DFT results

Formula & Space group & Method & Zero-point renormalisation (ZPR) of the bandgap using r2SCAN phonons [meV] & E$_g$(300 K) − E$_g$(static) with r2SCAN phonons [meV] & Temperature coefficient of the band gap near 300 K [meV/K] \\
\hline
SrHgO$_2$ & R$\bar{3}$m & r2SCAN's harmonic phonons, and in part a learned potential's expansion of a structure that it relaxed and DFT didn't & -335 & -531 & -0.984 \\